Computed values

fluorite-type CoSi2 (Fm-3m), Mg substituting for Si, 1 in 16
functional: HSE03
density of states within about 0.4 eV of the Fermi level: 0.323 states/eV per atom

ScAu8Ag2 (C2/m), (100) surface, 21.4 Å film
functional: HSE06
computed band gap: 0.00 eV